When Au4Ba2GaZn3 [No. 115] (+1.5% equibiaxial strain in (001)) is calculated with DFT (LDA), the DOS within ~0.2 eV of EF is 0.399 states/eV per atom.

We ran OFR2 on Hf2Pb [I4/mcm] (remark: doubtful) and found that its DOS within ~0.2 eV of EF is 0.363 states/eV per atom.

We ran DFT-PBEsol on tetragonal rutile O2V (+1.12% shear deformation between [110] and [001]) and found that its DOS within ~0.2 eV of EF is 0.507 states/eV per atom, its spin polarization around the Fermi energy is 81.73 %, its highest spin moment of any atom is 0.861 Bohr magnetons, its E_strain is 0.510 meV atom⁻¹ and its τ is 1.514 GPa.

When Hf3CdC [Cmcm] is calculated with DFT-HSE06, the DOS within ~0.2 eV of EF is 0.379 states/eV per atom.

We ran rSCAN on Ba2BiN4V [No. 99] (external pressure of 4 GPa) and found that its DOS within ~0.2 eV of EF is 0.162 states/eV per atom.

We ran r2SCAN+SOC on Co2Si [No. 225] and found that its DOS within ~0.2 eV of EF is 1.255 states/eV per atom, its highest spin moment of any atom is 0.499 Bohr magnetons and its maximum absolute site-resolved orbital moment m_orb is 0.036 Bohr magnetons.

We ran DFT-HSE06 on CaLaNi2Si4 [No. 38] and found that its DOS within ~0.2 eV of EF is 0.312 states/eV per atom.

When CrMn2Ir [Fm-3m] is calculated with MS-PBEl (remark: doubtful), the DOS within ~0.2 eV of EF is 0.344 states/eV per atom, the average Fermi velocity is 3.734 10⁵ m/s, the spin polarization around the Fermi energy is 89.41 % and the highest spin moment of any atom is 3.672 Bohr magnetons.

When Sc2ZrTiCo4 [P4/mmm] (+3.6% biaxial strain in the (100) plane, other dimensions held) is calculated with r2SCAN+rVV10 (remark: doubtful), the DOS within ~0.2 eV of EF is 0.399 states/eV per atom, the spin polarization around the Fermi energy is 60.67 %, the highest spin moment of any atom is 1.385 Bohr magnetons, the E_strain is 33.96 meV atom⁻¹ and the direction-averaged in-plane stress σip (positive for tension) is 9.252 GPa.

We ran DFT-PBEsol on HfMn2P2 [No. 139] and found that its DOS within ~0.2 eV of EF is 0.714 states/eV per atom, its modulus of rigidity (Hill average) is 107.3 GPa, its E_Hill is 277.4 GPa, its stiffness matrix element C11 is 370.4 GPa, its stiffness matrix element C12 is 131.6 GPa and its stiffness matrix element C13 is 161.2 GPa.

We ran MN12-L on 1T-PtSe2 [No. 164] (-0.5% [11-20] uniaxial strain) and found that its DOS within ~0.2 eV of EF is 0.054 states/eV per atom.

We ran r2SCAN+SOC on Lu3O [P63/mcm] (+1.6% biaxial strain in the (10-10) plane) and found that its DOS within ~0.2 eV of EF is 0.833 states/eV per atom, its E_strain is 4.911 meV atom⁻¹ and its direction-averaged in-plane stress σip (positive for tension) is 2.280 GPa.